r²SCAN with semicore states gives an O atom (bonded to 1 Ga and 3 Zn at 1.91 to 2.12 Å) in a-InGaZnO$_4$ obtained at a quenching rate of 270 K ps⁻¹ (pristine structure from quench run 2) (remark: such values missed their lab check; a learned potential made the glass) a C_Q(¹⁷O) of 2.94 MHz.